Computed values

* H₂ on C₂H₅-precovered Ru(0001) (5.9 C₂H₅/nm²), surface cell area 1.02 nm²: r2SCAN+rVV10//rev-vdW-DF2 (remark: the same calculation in rev-vdW-DF2 missed its lab check on clean surfaces; a stray imaginary mode, so a lower structure may lie near; an adsorbed state may be short-lived; it may split as it lands; it binds differently on the clean surface) change in adsorption energy from the clean surface (positive if weaker) 0.63 eV
* amorphous SiO2, reaction Si-O + H2S → Si-SH + H-O of one molecule with one Si-O bond, at one 1.62 Å bond picked as typical, with the attacked Si bonded to 4 O, and the leaving O to 2 Si at an angle of 142° to the bond: r2SCAN on r2SCAN+rVV10 geometries (remark: not checked against measurements; a learned potential made the glass) energy of the molecule beside the bond before it reacts (relative to the free gas and the empty glass) -0.02 eV
* rebonded SB steps on clean Si(001)-(2×1), reaction PH3(g) → PH2* + H* (dissociative adsorption) at the two atoms of the upper terrace's last dimer (bare Si and bare Si), 4.73 nm² surface cell: rev-vdW-DF2//r2SCAN+rVV10 (remark: r2SCAN+rVV10 missed its lab check on barriers; a bare dimer is flat rather than buckled in some state; the steps were kept buckled, though a level form with spins is lower in some methods) activation barrier (from the adsorbed state) 0.77 eV, transition-state energy (relative to the separated reactants) -0.34 eV
* InGaZnO₄ in a low-density amorphous state at 5.24 g/cm³, Zn atom (bonded to 4 O; 3.96 Å from the defect) at an O vacancy holding one H (charge +1; as H on metal; the missing O was bonded to 2 Ga and 1 Zn; nearest metals Ga at 1.7 Å, Ga at 1.8 Å, Zn at 3.4 Å, Ga at 3.9 Å and In at 3.9 Å): r2SCAN (remark: such values missed their lab check; a learned potential made the glass) quadrupole coupling C_Q of ⁶⁷Zn 27.5 MHz, field-gradient asymmetry η 0.76